According to HSE06 on r2SCAN geometries, an O atom (neighbours Ga at 1.84 Å (which has 4 O), Ga at 1.87 Å (3 O), Ga at 1.93 Å (5 O); 2.26 Å from the defect) at an O vacancy (charge +1; the missing O was bonded to 1 Ga and 3 Zn; nearest metals Zn at 1.4 Å, Ga at 1.6 Å, Ga at 3.2 Å, Zn at 3.2 Å and Ga at 3.6 Å) in amorphous indium gallium zinc oxide with an atomic ratio of In:Ga:Zn = 1:3:2 (remark: a learned potential made the glass; this form is never the stable one in HSE06) has an atomic s spin population ρ_s in the PAW sphere of 0.006 electrons and an on-site p spin magnetisation within the PAW radius of 0.057 electrons.